Simulation summary

Q: What does r2SCAN+rVV10 give for a single adsorbed nickel atom on (111)-oriented aluminum strained 1.5% in biaxial tension?
A: The dTS(ad–Al), shortest, lowest-barrier hop is 2.25 Å, the vertical distance above the clean surface's outermost atom at the saddle of the minimum-barrier hop is 1.46 Å, the q_Bader at the saddle point of the easiest hop is -1.62 e and the absolute value of the Hirshfeld-projected spin moment on the adatom, easiest-hop TS is 0.00 μB.